Calculated properties

r²SCAN ΔSCF on r²SCAN+rVV10 geometries gives a surface Si atom (bonded to 3 Co and 2 Si, and to N of the adsorbate; 0.1 Å above the adsorbate-free surface's top heavy atom) beside intact adsorbed Sn(NMe2)4 on bare CoSi2(111), ending in a Si-Co-Si trilayer (coverage 0.91 per nm²) (remark: its lab check passed, but had no case like this; partly dissociated, with a bond stretched by over 18%; at best metastable, as a reacted form is lower) a core-level Si 2p3/2 binding energy (from the Fermi level, calibrated to one measured line) of 99.50 eV, a core-level Si 2p3/2 binding-energy shift (relative to the substrate's own line) of 0.11 eV, an initial-state part of the Si 2p3/2 shift (relative to the substrate's own line) of 0.09 eV and a final-state (screening) part of the Si 2p3/2 shift (relative to the substrate's own line) of 0.02 eV. HSE06 ΔSCF on r²SCAN+rVV10 geometries gives a surface Si atom (bonded to H and 3 Si; 0.3 Å below the adsorbate-free surface's top heavy atom) beside reacted SiH3(NiPr2) (split into C6H16NSi (on Si) and H (on Si)) on clean Si(100)-p(2×2) surface with asymmetric dimers (adsorbed at an areal density of 0.85/nm²) (remark: its lab check passed, but had no case like this; other products may be lower) a core-level Si 2p3/2 binding energy (from the vacuum level of the adsorbate-free surface, calibrated to one measured line) of 104.27 eV and a core-level Si 2p3/2 binding-energy shift (relative to the substrate's own line) of -0.02 eV. r²SCAN ΔSCF on r²SCAN+rVV10 geometries gives a Si atom (in C3H9Si; bonded to 3 C, and to O of the surface) of the adsorbed product of the step O-H* + SiMe3(NMe2) → O-SiMe3* + HNMe2 on TiO2(001) (anatase, hydroxylated, terminal OH at 4.7 nm⁻²) (adsorbed at an areal density of 0.78/nm²) (remark: its lab check passed, but had no case like this; the real surface's full reconstruction is left out; the product may have lower forms) a core-level Si 2p3/2 binding energy (from the vacuum level of the adsorbate-free surface, calibrated to one measured line) of 105.96 eV. HSE06 ΔSCF on r²SCAN+rVV10 geometries predicts that a Si atom (in C3H9Si; bonded to 3 C, and to O of the surface) of reacted SiMe3Cl (split into C3H9Si (on O) and Cl (on Zn)) on hydroxylated wurtzite ZnO(0001) (5.6 bridging OH/nm²) (adsorbed at an areal density of 0.92/nm²) (remark: its lab check passed, but had no case like this; the slab has an unscreened polarization field; the slab's own field lowers the top's lines by roughly 0.2 eV against the substrate's; other products may be lower) has a core-level Si 2p3/2 binding energy (from the vacuum level of the adsorbate-free surface, calibrated to one measured line) of 103.53 eV.